compound, symmetry, method, DOS(EF) [per eV per atom]
orthorhombic CaCo6Ge6, "Immm, #71", r²SCAN, 0.42
monoclinic BaPt2Bi2, "P2_1/m, #11", r²SCAN+rVV10, 0.50
monoclinic Cu3SnSeS3, "Cm, #8", r²SCAN, 0.50
tetragonal La2Pd4InGe3, "P-4m2, #115", r²SCAN, 0.55